Computed values

MACE-MPA-0 (machine-learned potential) predicts that intermetallic Cd3Y3Au2Ag (P-62m) has a volume of 23.3 Å³ per atom. r2SCAN meta-GGA gives CoIr2Cu3Al3 (Fmm2) a volume of 12.6 Å³ per atom. DFT-LDA predicts that LiNbO3-type ZnSnO3 (R3c) has a volume of 11.0 Å³ per atom. r2SCAN meta-GGA predicts that CuGaOS (P21/c) has a volume of 16.8 Å³ per atom. r2SCAN meta-GGA gives Cs2SrZn2Se4 (cesium strontium zinc selenide) (C2/m) a volume of 31.5 Å³ per atom. GGA-PBEsol predicts that intermetallic Ta6MnFeIr8 (Immm) has a volume of 14.9 Å³ per atom. rigid-ion Morse (force field) gives Ba2Sr3CaO6 (barium strontium calcium oxide) (C2) a volume of 17.6 Å³ per atom. PET-MAD-S 1.6 (machine-learned potential) predicts that Cs2TlSb (cesium thallium antimonide) (Imm2) has a volume of 44.6 Å³ per atom. MACE-MPA-0 (machine-learned potential) predicts that Ga4B2P4SbAs (C222) has a volume of 18.8 Å³ per atom. SevenNet-0 (machine-learned potential) predicts that YScCu2O2Se2 (P4mm) has a volume of 15.8 Å³ per atom. r2SCAN meta-GGA predicts that Rb2SrZn2Se4 (rubidium strontium zinc selenide) (C2/m) has a volume of 29.8 Å³ per atom. r²SCAN+SOC predicts that LaCu3 (P63/mmc) has a volume of 18.8 Å³ per atom. rigid-ion Morse (force field) gives Sr2SiO4 (P21/m) a volume of 15.7 Å³ per atom. MACE-MPA-0+D3(BJ) (machine-learned potential) gives PH4Br (P4/nmm) a volume of 13.3 Å³ per atom. r2SCAN meta-GGA predicts that Mg3Y3Pt2Al (P-62m) has a volume of 22.0 Å³ per atom. GGA-PBEsol gives Sc5SiSeS3 (Cm) a volume of 18.1 Å³ per atom. MACE-MPA-0 (machine-learned potential) gives NbW2Mo (Immm) a volume of 16.5 Å³ per atom. PET-OMat-S (machine-learned potential) gives Ba2Sr2Ga12Al3In (I4mm) a volume of 23.2 Å³ per atom. GGA-PBEsol gives Ba3MoO6 (barium molybdenum oxide) (C2/m) a volume of 16.5 Å³ per atom. GGA-PBEsol predicts that Zr3CP (Cmcm) has a volume of 16.1 Å³ per atom. TM gives CrFeSi (chromium iron silicide) (F-43m) a volume of 12.4 Å³ per atom. r2SCAN meta-GGA gives intermetallic Ni8InSn2 (Immm) a volume of 13.4 Å³ per atom. GGA-PBEsol predicts that MgRuO4 (magnesium ruthenium oxide) (P2/c) has a volume of 10.6 Å³ per atom. r2SCAN meta-GGA gives ScIn2CrO6 (scandium indium chromium oxide) (R3) a volume of 11.6 Å³ per atom. r2SCAN meta-GGA predicts that Ba2SrIn2As4 (barium strontium indium arsenide) (C2/m) has a volume of 30.4 Å³ per atom. GGA-PBEsol gives LaHfSbO6 (P312) a volume of 14.2 Å³ per atom. GGA-PBEsol predicts that CaMg2Cu4 (I4/mmm) has a volume of 16.5 Å³ per atom. N12 gives intermetallic V4CrW (P2/m) a volume of 13.1 Å³ per atom. PET-OMAD-S (machine-learned potential) predicts that Zn6Te5S (P31m) has a volume of 26.4 Å³ per atom. r2SCAN meta-GGA predicts that intermetallic Cr8Ru (I4/mmm) has a volume of 11.6 Å³ per atom. GGA-PBEsol gives Cu2ZnSnSe2Te2 (Fmm2) a volume of 25.3 Å³ per atom. GGA-PBEsol gives Sc5S2 (scandium sulfide) (C2/c) a volume of 19.4 Å³ per atom.